Computed values

amorphous InGaZnO4 of low density (5.53 g/cm³), O atom (bonded to 2 In and 1 Ga; 2.63 Å from the defect) at interstitial H (charge -1; as a hydroxyl; nearest metals Zn at 2.4 Å, Zn at 2.5 Å, Zn at 2.6 Å, In at 3.3 Å and Ga at 3.4 Å) by HSE06 on r²SCAN geometries (remark: such values missed their lab check; a learned potential made the glass; it may ionize in a larger cell; metals trap two of the electrons, and in HSE06 such forms are almost never as stable as charge +1; includes a lasting rearrangement of the glass) => ¹⁷O NMR quadrupolar coupling parameter C_Q 5.06 MHz